At the DFT (r2SCAN) level, Mg₂Zn₂Ga (Immm) shows a main component V_zz of the EFG tensor at Mg of 0.21 ×10²¹ V/m², a quadrupole asymmetry parameter for magnesium of 0.08, a magnitude of e²qQ/h at the Mg site of 0.992 MHz, a highest zero-field quadrupole resonance frequency of the Mg nuclei of 0.297 MHz, a main component V_zz of the EFG tensor at Zn of 2.62 ×10²¹ V/m² and a quadrupole asymmetry parameter for zinc of 0.15. According to DFT (r2SCAN), MnPd4Zn (C2/m) has a main component V_zz of the EFG tensor at Mn of -0.57 ×10²¹ V/m², a quadrupole asymmetry parameter for manganese of 0.18, a magnitude of e²qQ/h at the Mn site of 4.56 MHz, a highest zero-field quadrupole resonance frequency of the Mn nuclei of 1.36 MHz, a main component V_zz of the EFG tensor at Zn of -0.96 ×10²¹ V/m² and a quadrupole asymmetry parameter for zinc of 0.98. At the DFT (r2SCAN) level, Li₂GdIO₆ (R-3) shows a main component V_zz of the EFG tensor at Li of 0.17 ×10²¹ V/m², a quadrupole asymmetry parameter for lithium of 0.00, a magnitude of e²qQ/h at the Li site of 0.165 MHz, a highest zero-field quadrupole resonance frequency of the Li nuclei of 0.082 MHz, a main component V_zz of the EFG tensor at Gd of -18.8 ×10²¹ V/m² and a quadrupole asymmetry parameter for gadolinium of 0.00. At the DFT (r2SCAN) level, YZrAs (P4/nmm) shows a main component V_zz of the EFG tensor at Y of -5.03 ×10²¹ V/m², a quadrupole asymmetry parameter for yttrium of 0.00, a main component V_zz of the EFG tensor at Zr of 1.33 ×10²¹ V/m², a quadrupole asymmetry parameter for zirconium of 0.00, a magnitude of e²qQ/h at the Zr site of 5.66 MHz and a highest zero-field quadrupole resonance frequency of the Zr nuclei of 1.70 MHz. According to DFT (r2SCAN), Zr2NiRuBi2 (I-42d) has a main component V_zz of the EFG tensor at Zr of 3.62 ×10²¹ V/m², a quadrupole asymmetry parameter for zirconium of 0.94, a magnitude of e²qQ/h at the Zr site of 15.4 MHz, a highest zero-field quadrupole resonance frequency of the Zr nuclei of 4.12 MHz, a main component V_zz of the EFG tensor at Ni of -0.27 ×10²¹ V/m² and a quadrupole asymmetry parameter for nickel of 0.00. At the r²SCAN+rVV10 level, PbErInCl₆ (P-31c) shows a main component V_zz of the EFG tensor at Pb of 6.01 ×10²¹ V/m², a quadrupole asymmetry parameter for lead of 0.00, a main component V_zz of the EFG tensor at In of 0.94 ×10²¹ V/m², a quadrupole asymmetry parameter for indium of 0.00, a magnitude of e²qQ/h at the In site of 17.6 MHz and a highest zero-field quadrupole resonance frequency of the In nuclei of 2.94 MHz. At the DFT (r2SCAN) level, Ca₂LaScS₄ (P2/m) shows a main component V_zz of the EFG tensor at La of -2.47 ×10²¹ V/m², a quadrupole asymmetry parameter for lanthanum of 0.24, a magnitude of e²qQ/h at the La site of 12.3 MHz, a highest zero-field quadrupole resonance frequency of the La nuclei of 2.62 MHz, a main component V_zz of the EFG tensor at Sc of -0.40 ×10²¹ V/m² and a quadrupole asymmetry parameter for scandium of 0.54. At the r²SCAN+rVV10 level, BCl3 (P63/m) shows a main component V_zz of the EFG tensor at B of 2.40 ×10²¹ V/m², a quadrupole asymmetry parameter for boron of 0.00, a magnitude of e²qQ/h at the B site of 2.35 MHz, a highest zero-field quadrupole resonance frequency of the B nuclei of 1.18 MHz, a main component V_zz of the EFG tensor at Cl of 20.7 ×10²¹ V/m² and a quadrupole asymmetry parameter for chlorine of 0.57.